When the 12 O atoms (those within 4 Å of the defect) at interstitial H (charge -1; as H on metal; nearest metals In at 1.9 Å, In at 2.0 Å, Ga at 2.7 Å, Ga at 2.8 Å and Zn at 3.0 Å) in a-InGaZnO4 obtained at a quenching rate of 3 K ps⁻¹ is calculated with r2SCAN (remark: not checked against measurements; a learned potential made the glass; usually not the lowest form at this charge; without the cell's charged background, about 0.2 eV higher per unit of positive charge), the mean initial-state O 1s binding-energy shift (relative to the same atoms without the defect) is -0.15 eV.